a-SiC:H with 42 at.% H (modeled as Si40C44H60), reaction Si-Si + HCl → Si-Cl + H-Si of one molecule with one Si-Si bond, at one 2.4 Å bond picked for a low transition state, with the attacked Si bonded to 3 C and 1 Si, and the leaving Si to 3 C and 1 Si at angles of 96°, 101° and 118° to the bond, at the transition state
functional: r2SCAN+rVV10
remark: the glass is a bond-switching model
net atomic charge on the attacked Si (Bader): 2.44 e
net Bader charge on the departing Si: 2.30 e
Bader effective charge of the Cl atom originating from the molecule: -0.57 e
Bader effective charge of the H atom that undergoes transfer: -0.23 e

hydrogenated amorphous silicon carbonitride (SiCN:H) with 39% H (modelled as Si36N22C28H54), reaction Si-CH3 + CH3OH → Si-OCH3 + CH4 of one molecule with one Si-CH3 bond, at one 1.87 Å bond picked as typical, with the attacked Si bonded to 1 H and 3 C, and the leaving C to 3 H and 1 Si at angles of 105°, 113° and 114° to the bond, with the molecule beside it, before it reacts
functional: r2SCAN+rVV10
remark: the glass is a bond-switching model
net atomic charge on the attacked Si (Bader): 2.74 e
net Bader charge on the departing C: -0.69 e
Bader effective charge of the O atom originating from the molecule: -1.21 e
Bader effective charge of the H atom that undergoes transfer: 0.63 e

organosilicate glass (SiCOH) with two methyl groups to three Si (modelled as Si27C18O45H54), reaction Si-CH3 + H2S → Si-SH + CH4 of one molecule with one Si-CH3 bond, at one 1.84 Å bond picked as typical, with the attacked Si bonded to 3 O and 1 C, and the leaving C to 3 H and 1 Si at angles of 111°, 111° and 111° to the bond, in the product
functional: r2SCAN+rVV10
remark: the glass is a bond-switching model
net atomic charge on the attacked Si (Bader): 3.14 e
Bader effective charge of the S atom originating from the molecule: -0.68 e